Computed values

HSE06 with spin–orbit coupling predicts that positive charge carriers (holes) in Ba2PtO3 (Immm) has a (S²σ/τ)_max at T = 300 K of 12 ×10¹⁰ W/(m K² s), a (S²σ/τ)_max at T = 600 K of 30 ×10¹⁰ W/(m K² s) and a (S²σ/τ)_max at T = 900 K of 44 ×10¹⁰ W/(m K² s).

r2SCAN with spin–orbit coupling predicts that electrons in the conduction band of NaMgH3 (Pnma) has a (S²σ/τ)_max at T = 300 K of 13 ×10¹⁰ W/(m K² s), a (S²σ/τ)_max at T = 600 K of 44 ×10¹⁰ W/(m K² s) and a (S²σ/τ)_max at T = 900 K of 79 ×10¹⁰ W/(m K² s).